DFT results

| Formula | Symmetry | System | Method | Remark | Formation enthalpy [eV] |
|---|---|---|---|---|---|
| In4NAs3 | P21 | neutral indium vacancy defect (site 4 of 4), relative to the pure elements, supercell of 32 atoms | MACE-MPA-0 (machine-learned potential) | - | 1.05 |
| InScO3 | R3 | neutral indium vacancy defect (site 2 of 2), relative to the pure elements, supercell of 40 atoms | WC | doubtful: it includes the strain energy of another functional's geometry | 7.73 |
| V4C3 | Cmmm | neutral interstitial carbon, in the carbon-rich limit, using a cell of 28 atoms | PBEsol | - | -0.82 |
| MgRh2NiN | P4/mmm | neutral N vacancy, 30-atom cell, from the pure elements | r²SCAN | - | -0.12 |
| Ga3Cu8Ca3 | P-1 | neutral copper-on-calcium antisite defect (15-fold site), relative to the pure elements, supercell of 28 atoms | r²SCAN | doubtful: it includes the strain energy of another functional's geometry | 1.53 |
| BaPd4B | Pnma | neutral Ba vacancy, 24-atom cell, from the pure elements | PBEsol | - | 3.75 |
| ZnPtRhNb | I-4m2 | neutral zinc-on-platinum antisite defect, relative to the pure elements, supercell of 32 atoms | PET-OMat-S (machine-learned potential) | - | 1.48 |
| Mg4Y5Ag | P4/mmm | neutral Y vacancy (site 2 of 3), 40-atom cell, from the pure elements | HSE06 | doubtful: it includes the strain energy of another functional's geometry | 1.87 |
| PtRh3La2P4 | C222 | neutral carbon interstitial, relative to the pure elements, supercell of 30 atoms | HSE06 | doubtful: it includes the strain energy of another functional's geometry | 2.14 |
| Ag5AuTe8 | I-4 | neutral carbon interstitial, relative to the pure elements, supercell of 28 atoms | SCAN+rVV10 | doubtful: it includes the strain energy of another functional's geometry | 3.75 |
| Y3Fe2Ge7 | P2/m | neutral Fe interstitial, 24-atom cell, from the pure elements | PBEsol | - | 1.83 |
| In4Ga2As3Sb3 | Pm | neutral Sb-on-As antisite (site 3 of 3), 24-atom cell, from the pure elements | LDA | doubtful: it includes the strain energy of another functional's geometry | 0.04 |
| Ga3P2As | P63mc | neutral P vacancy (site 1 of 2), 36-atom cell, from the pure elements | PET-OMat-S (machine-learned potential) | - | 3.07 |
| Al4Pd2RuLa | R-3m | neutral nitrogen interstitial, relative to the pure elements, supercell of 32 atoms | LDA | doubtful: it includes the strain energy of another functional's geometry | -2.18 |
| Ga6AlSb7 | R3 | neutral Sb vacancy (site 3 of 3), 28-atom cell, from the pure elements | optB88-vdW | doubtful: it includes the strain energy of another functional's geometry | 2.46 |
| ordered Sc0.25Al0.75N | Amm2 | neutral oxygen interstitial, relative to the pure elements, supercell of 64 atoms | SevenNet-0 (machine-learned potential) | - | 0.78 |
| Bi2Pd4Sr3Sb2 | P-3m1 | neutral palladium vacancy defect (3-fold site), relative to the pure elements, supercell of 44 atoms | MACE-MPA-0 (machine-learned potential) | - | 0.96 |
| Al5GaP2As4 | P3m1 | neutral aluminum vacancy defect (site 4 of 5), relative to the pure elements, supercell of 48 atoms | HSE06 | doubtful: it includes the strain energy of another functional's geometry | 5.39 |
| Al3MoNb2N6 | P3m1 | neutral hydrogen interstitial, relative to the pure elements, supercell of 48 atoms | HSE06 | doubtful: it includes the strain energy of another functional's geometry | -1.02 |
| TiHf4CN4 | I4/m | neutral hafnium vacancy defect, relative to the pure elements, supercell of 30 atoms | r²SCAN | - | 2.69 |
| TaMnBa4O8 | Cmmm | neutral hydrogen interstitial, relative to the pure elements, supercell of 28 atoms | PBEsol | - | 0.55 |
| MoRh7 | Fm-3m | neutral Mo vacancy, 32-atom cell, Mo-rich | r²SCAN | - | 1.29 |
| Ta2CaBaO6 | P4/mmm | neutral calcium vacancy defect, relative to the pure elements, supercell of 40 atoms | HSE06 | doubtful: it includes the strain energy of another functional's geometry | 0.00 |
| Sr2TiPbO6 | P21/c | neutral O vacancy (site 3 of 3), 40-atom cell, from the pure elements | PBEsol | - | 2.09 |
| Al2In2NAs3 | Amm2 | neutral arsenic-on-nitrogen antisite defect, relative to the pure elements, supercell of 32 atoms | PBEsol | - | -0.54 |
| AgPt2Mg4 | R-3m | neutral silver vacancy defect, relative to the pure elements, supercell of 28 atoms | PBEsol | - | 0.80 |
| PbCdRb2 | Cmcm | neutral interstitial rubidium, relative to the pure elements, supercell of 32 atoms | r²SCAN | doubtful | 0.96 |
| InGa2AlP4 | Pmm2 | neutral Al vacancy, 32-atom cell, from the pure elements | MACE-MPA-0 (machine-learned potential) | - | 3.29 |
| AlInLi2Se4 | I-42m | neutral indium vacancy defect, relative to the pure elements, supercell of 40 atoms | PBEsol | - | 4.26 |
| AgPt4 | R-3m | neutral platinum vacancy defect (next to 12 Pt), in the silver-rich limit, using a cell of 35 atoms | PET-OMat-S (machine-learned potential) | - | 0.59 |
| Ir7Ru | Fm-3m | neutral ruthenium-on-iridium antisite defect (next to 12 Ir), in the iridium-rich limit, using a cell of 32 atoms | LAK | doubtful: it includes the strain energy of another functional's geometry | -0.23 |
| ScAuIn | P-62m | neutral Sc vacancy, 27-atom cell, from the pure elements | PBEsol | - | 2.49 |